First-principles data

1. Ca4Zn3Ga5 (space group #6): DFT (r2SCAN) shear modulus μ 42.2 GPa, elastic modulus 101 GPa, transverse contraction ratio 0.20, crystal density 4.71 g/cm^3, hydrostatic bulk modulus 55.4 GPa, universal elastic anisotropy index 0.26